DFT results

According to DFT-r2SCAN, CsCl-type YbCd (1 0 0) (outermost layer a half-occupied layer of Cd, subsurface Yb) has an out-of-plane displacement of outer cadmium atoms (positive away from the slab centre) of -0.04 angstrom.